Task: estimate the PBE result for TiBiSc2O6 in R32 (on the lattice of TiYSc2O6).
Answer: largest atomic spin magnetic moment 0.409 Bohr magnetons

Q: What does PBE give for TiMnAl in Amm2, no. 38?
A: The volume per atom is 14.2 Å³ per atom.